Computed values

ordered PdGa0.25Al0.75 (R-3m, No. 166) was studied in r²SCAN, where its unscreened Drude plasma frequency ħω_p equals 8.04 eV, its smallest eigenvalue of the unscreened plasma frequency tensor equals 7.95 eV, its lowest plasmon energy equals 18.16 eV, its −Re(ε)/Im(ε) at a wavelength of 633 nm equals 3.8, its total solar absorptance of an opaque surface equals 26 % and its fraction of daylight transmitted by a 10-nm-thick film equals 69 %.

Within HSE06, C22H22Cl2CuN2O8S2 (P-1, No. 2) is found to have a calculated lowest direct bandgap of 3.26 eV.